First-principles data

| crystal | case | method | remark | result |
|---|---|---|---|---|
| SiF$_4$ on clean Cu$_2$O(111) | coverage 0.81 × 10¹⁴ cm⁻², molecular state | r2SCAN+rVV10 | distant slab atoms move, so it may depend on the cell's size; the surface is metastable, as it has a lower form | net Bader charge on the adsorbate 0.02 e; vacuum level shift on adsorption 0.40 eV |
| atomic H adsorbed on θ-TaN(0001), with a full layer of NH in the places of the next N | at an adsorbate coverage of 1.12 per square nanometre | r2SCAN+rVV10 | an idealized termination | net Bader charge on the adsorbate -0.47 e; work function change on adsorption -0.04 eV; magnitude of the adsorbate's Hirshfeld spin moment 0.00 μB |
| atomic H adsorbed on Ge(111), with one H on each top Ge atom | at an adsorbate coverage of 0.80 per square nanometre | r2SCAN+rVV10 | at best metastable, as a reacted form is lower in r2SCAN+rVV10; a bond of the surface opens | net Bader charge on the adsorbate -0.33 e; vacuum level shift on adsorption 0.05 eV; magnitude of the adsorbate's Hirshfeld spin moment 0.03 μB |
| SiH(NMe2)3 adsorbed on β-Si3N4(0001) with 6.0 OH and 6.0 NH per nm² | coverage 0.67 per nm², intact | r2SCAN+rVV10 | the surface is metastable, as it has a lower form | net Bader charge on the adsorbate 0.12 e; vacuum level shift on adsorption -0.71 eV |
| pyridine adsorbed on a free monolayer of MoS2 | coverage 0.72 × 10¹⁴ cm⁻², molecular state | r2SCAN+rVV10 | - | net Bader charge on the adsorbate 0.02 e; vacuum level shift on adsorption -0.15 eV |
| InMe3 adsorbed on amorphous SiO2 with 4.1 OH per nm² | coverage 0.69 per nm², intact | r2SCAN+rVV10 | one small patch, and a learned potential made the glass; the surface is metastable, as it has a lower form | net Bader charge on the adsorbate 0.04 e; vacuum level shift on adsorption -0.20 eV |
| SiCl$_3$ adsorbed on NiSi(111) exposing both Ni and Si atoms | - | rev-vdW-DF2 | - | net Bader charge on the adsorbate -0.28 e; work function change on adsorption (one adsorbate per 1.16 nm²) 0.30 eV; highest harmonic wavenumber of the adsorbate 537 cm-1 |
| HCl(ads) on freestanding ML-MoSe$_2$ | coverage 0.66 × 10¹⁴ cm⁻², molecular state | r2SCAN+rVV10 | - | net Bader charge on the adsorbate -0.03 e; vacuum level shift on adsorption 0.25 eV |
| SiMe4 adsorbed on hydroxylated monoclinic HfO2(-111), with 2.3 terminal OH, 2.3 bridging OH and 2.3 H2O per nm² | coverage 0.76 per nm², intact | r2SCAN+rVV10 | - | net Bader charge on the adsorbate 0.02 e; vacuum level shift on adsorption -0.19 eV |
| CH$_3$CH(CH$_2$)NC(CH$_3$)NC(CH$_2$)CH$_3$ on Cu(111) | - | rev-vdW-DF2 | - | net Bader charge on the adsorbate -0.67 e; work function change on adsorption (one adsorbate per 1.41 nm²) -1.19 eV; highest harmonic wavenumber of the adsorbate 3106 cm-1 |
| HF adsorbed on GaAs(100)-(2×2), ending in As-S pairs | coverage 0.78 × 10¹⁴ cm⁻², molecular state | r2SCAN+rVV10 | - | net Bader charge on the adsorbate -0.06 e; vacuum level shift on adsorption 0.04 eV |
| Ru(Me-amd)2(CO) adsorbed on Al-terminated RuAl(100) | Me-amd: N,N'-dimethylacetamidinate | rev-vdW-DF2 | - | net Bader charge on the adsorbate -2.39 e; work function change on adsorption (one adsorbate per 1.61 nm²) -0.52 eV; highest harmonic wavenumber of the adsorbate 3087 cm-1 |